Simulation summary

Task: estimate the DFT (r2SCAN) result for BiScTaO6 in P42nm.
Answer: field gradient Vzz (Bi) 9.96 ×10²¹ V/m², field gradient's asymmetry (Bi) 0.75, quadrupole coupling size (Bi) 102 MHz, highest NQR line (Bi) 16.2 MHz, field gradient Vzz (Sc) 2.62 ×10²¹ V/m² and field gradient's asymmetry (Sc) 0.19

Q: What does DFT (r2SCAN) give for TiPd₃In₂ in P4/mmm?
A: The formation energy is -0.59 eV per atom.

Q: What does r2SCAN+rVV10 give for Cd(BF4)Br in C2/m?
A: The electron density of states mass is 0.57 m_e, the effective density of conduction states at 300 K is 1.1e+19 per cm³, the distance to the next conduction band is 1.01 eV, the hole mass is 5.4 m_e, the hole density of states mass is 13 m_e and the effective density of valence states at 300 K is 1.2e+21 per cm³.

Q: What does hybrid DFT (HSE06) give for PmSmO2Cl2 in P4mm (remark: 4f levels left out)?
A: The calculated least direct gap is 6.16 eV.

Q: What does r2SCAN+rVV10 give for Pd₅SbSe₂ in I4/mmm?
A: The colour CIELAB (L*) is 81, the colour CIELAB (a*) is -3, the colour CIELAB (b*) is 2 and the colour CIELAB (C*) is 4.

Task: estimate the DFT (r2SCAN) result for LaIrGa in Pnma.
Answer: states at Fermi level with spin-orbit coupling 0.61 per eV per atom

Task: estimate the r2SCAN+U+rVV10 result for Fe₂O(CO₃)₂ in C2/c.
Answer: formation energy -1.47 eV per atom

Q: What does r2SCAN+rVV10 give for α-P4S4 in C2/c?
A: The electron mass (at 4° from [10−1]) is 1.3 m_e, the electron mass (at 2° from [101]) is 1.9 m_e and the electron mass (along b) is 2.8 m_e.

Task: estimate the r2SCAN+rVV10 result for C₁₅H₂₄CrN₃ in R3.
Answer: bulk modulus 12 GPa

Task: estimate the r2SCAN+rVV10 result for KPbBi in Imm2.
Answer: formation energy -0.36 eV per atom

Q: What does DFT (r2SCAN) give for CaZnIn₅ in P4/mmm?
A: The mean Bader basin volume (Ca) is 14.5 Å³, the mean Bader basin volume (Zn) is 18.1 Å³ and the mean Bader basin volume (In) is 28.4 Å³.

Task: estimate the DFT (r2SCAN) result for Sr₄Al₆CrO₁₆ in I4̄m2.
Answer: electron mass (in the ab plane) 11 m_e and electron mass (along c) 9.5 m_e

Task: estimate the r2SCAN+U+rVV10 result for RbMnTiCl6 in C2/c.
Answer: electron effective mass 19.00 electron masses

Task: estimate the r2SCAN+rVV10 result for Rb₂Tl₂CdBr₆ in C2/m.
Answer: field gradient Vzz (Cd) 0.59 ×10²¹ V/m² and field gradient's asymmetry (Cd) 0.76

Task: estimate the DFT (r2SCAN) result for LuNiB₄ in Pbam.
Answer: electrons per atom (filled shells, Lu 5d) 2.2, band centre from the Fermi level (filled shells, Lu 5d) -4.76 eV, electrons per atom (filled shells, Lu 4f) 14, band centre from the Fermi level (filled shells, Lu 4f) -4.50 eV, electrons per atom (filled shells, Ni 3d) 8.6 and band centre from the Fermi level (filled shells, Ni 3d) -2.96 eV

Q: What does DFT (r2SCAN) give for LaIr₂Ga₂ in P4/nmm?
A: The mean Bader charge (La) is 1.67 e, the mean Bader charge (Ir) is -1.27 e and the mean Bader charge (Ga) is 0.44 e.

Q: What does r2SCAN+rVV10 give for KLa4Te5 in Immm?
A: The interband ε2 (0.5 eV) is 6.3, the interband ε2 (0.75 eV) is 22, the interband ε2 (1 eV) is 6.3, the interband ε2 (1.25 eV) is 3.2, the interband ε2 (1.5 eV) is 2.3 and the interband ε2 (2 eV) is 3.0.

Task: estimate the DFT (r2SCAN) result for NaLiBa₂H₆ in Fm3̄m.
Answer: nearest neighbours (Li–H) 1.96 Å, nearest neighbours (Na–H) 2.15 Å and nearest neighbours (Ba–H) 2.91 Å

Task: estimate the r2SCAN+rVV10 result for CaAgBi₂ in P4/nmm.
Answer: resistivity times mean free path along worst axis 21.8 ×10⁻¹⁶ Ω m²

Q: What does r2SCAN+rVV10 give for PtTe in P4₂/mmc?
A: The states at the Fermi level is 0.091 per eV per atom.

Q: What does r2SCAN+U give for CsNpF₄ in Pnma?
A: The energy above hull is 0.0 meV/atom and the density is 6.93 g/cm³.

Task: estimate the DFT (r2SCAN) result for Mn4Pd7Pt in P-1.
Answer: volume 14.9 Å³ per atom

Q: What does r2SCAN+rVV10 give for C₅H₅CuN₃O₅ in Pnma?
A: The shear modulus is 11.1 GPa, the Young's modulus is 29.9 GPa, the Poisson ratio is 0.35, the density is 2.22 g/cm³, the hydrostatic bulk modulus is 32.1 GPa and the universal anisotropy index is 10.

Q: What does r2SCAN+rVV10 give for Cs₂Cu₂Te₃ in P1̄?
A: The electron mass (at 15° from [111]) is 0.20 m_e, the electron mass (at 26° from the normal to the bc plane) is 1.8 m_e and the electron mass (at 16° from [11−1]) is 1.8 m_e.